Calculations on V3Rh3Pd2 [Immm] with DFT (r2SCAN) yield a mean atoms-in-molecules (AIM) charge on V of 1.10 e, a mean atoms-in-molecules (AIM) charge on Rh of -0.80 e and a mean atoms-in-molecules (AIM) charge on Pd of -0.46 e.

With r2SCAN+U, we obtain for Ba2Mn3(SeO3)6 [P21/c] a mean atoms-in-molecules (AIM) charge on Ba of 1.70 e, a mean atoms-in-molecules (AIM) charge on Mn of 1.78 e, a mean atoms-in-molecules (AIM) charge on Se of 2.06 e and a mean atoms-in-molecules (AIM) charge on O of -1.17 e.

Calculations on Y3Co3Ni [Cmcm] with DFT (r2SCAN) yield a mean atoms-in-molecules (AIM) charge on Y of 1.46 e, a mean atoms-in-molecules (AIM) charge on Co of -1.17 e and a mean atoms-in-molecules (AIM) charge on Ni of -0.88 e.

With DFT (r2SCAN), we obtain for LaFe2AsN [Cmcm] a mean atoms-in-molecules (AIM) charge on La of 1.70 e, a mean atoms-in-molecules (AIM) charge on Fe of 0.54 e, a mean atoms-in-molecules (AIM) charge on As of -1.14 e and a mean atoms-in-molecules (AIM) charge on N of -1.63 e.

With DFT (r2SCAN), we obtain for ordered SrPdGa0.5Al0.5 [Ibam] a mean atoms-in-molecules (AIM) charge on Sr of 1.29 e, a mean atoms-in-molecules (AIM) charge on Pd of -2.04 e, a mean atoms-in-molecules (AIM) charge on Ga of 0.10 e and a mean atoms-in-molecules (AIM) charge on Al of 1.40 e.

Calculations on Hf2NbFe [P4/mmm] with DFT (r2SCAN) yield a mean atoms-in-molecules (AIM) charge on Hf of 0.98 e, a mean atoms-in-molecules (AIM) charge on Nb of -0.59 e and a mean atoms-in-molecules (AIM) charge on Fe of -1.38 e.

With DFT (r2SCAN), we obtain for Y9Mg5Ni4 [P4/mmm] a mean atoms-in-molecules (AIM) charge on Y of 1.24 e, a mean atoms-in-molecules (AIM) charge on Mg of -0.30 e and a mean atoms-in-molecules (AIM) charge on Ni of -2.42 e.

With DFT (r2SCAN), we obtain for Hf2Mo3Si4 [P21/c] a mean atoms-in-molecules (AIM) charge on Hf of 1.53 e, a mean atoms-in-molecules (AIM) charge on Mo of 0.14 e and a mean atoms-in-molecules (AIM) charge on Si of -0.87 e.